Calculated properties

We ran hybrid DFT (HSE06) on Bi substituting for Sn in BaAuSn in P63/mmc (1 in 8) and found that its density of states N(E) averaged over approximately E_F ± 0.4 eV is 0.678 states/eV per atom.